Calculations on the neutral V_Se defect (site 3 of 3) in Pt2Se3Te (Pm) (periodic cell with 24 atoms) with r2SCAN yield a density of states within about 0.4 eV of the Fermi level of 0.324 states/eV per atom.
Calculations on the neutral Sr_Na defect in NaSrRu2O6 (Pmc2_1) (periodic cell with 40 atoms) with PBEsol yield a density of states within about 0.4 eV of the Fermi level of 0.621 states/eV per atom, a net spin moment of the cell of 11.51 μB and a largest spin moment on one atom of 0.856 μB.
Calculations on Sc4STe5 (C2/m) with PET-OMAD-S (machine-learned potential) yield a lowest optical phonon at the zone centre (negative if imaginary) of 55.34 cm⁻¹.
With PBEsol, we obtain for a neutral Pd vacancy in YRhPdIn (F-43m) (32-atom cell, from the pure elements) a formation energy of 1.0 eV.